Calculated properties

[a mean-field microkinetic model on optB88-vdW//rev-vdW-DF2 (worse than guessing on published processes)] thermal atomic layer deposition of Mo3Si from MoF6 followed by Si2H6 on the Si-terminated Mo3Si(110) surface, doses: 10 Pa for 2 s then 100 Pa for 10 s, with 5 s purges (remark: this model missed its lab check; some by-products' volatility is assumed; saturation is unsure, as dense layers rebuild the surface; self-limited growth, off the film's composition): net Mo gain per ALD cycle at a substrate temperature of 100 °C = 1.7 atoms/nm², net Si gain per ALD cycle at a substrate temperature of 100 °C = 3.4 atoms/nm²
[a mean-field microkinetic model on rev-vdW-DF2 (worse than guessing on published processes)] thermal ALD of Mo on Mo(111) from MoO2Cl2, then H2, doses: 10 Pa for 2 s then 100 Pa for 10 s, with 5 s purges (remark: this model missed its lab check; no growth of Mo; that may be false, as this functional puts deposition too far uphill): net Mo gain per ALD cycle at a substrate temperature of 100 °C = 0.00 atoms/nm², net Mo gain per ALD cycle at a substrate temperature of 200 °C = 0.00 atoms/nm²